DFT results

B for Si in plane 3 (site 1, with 4 Si as neighbours) at a contact of amorphous Ti0.50Si0.50 on Si, sample 9
functional: r2SCAN (VASP, relaxed)
segregation energy from the bulk: -1.06 eV
shift of the electron barrier: 0.311 eV
volume added by the dopant: -12.4 Å³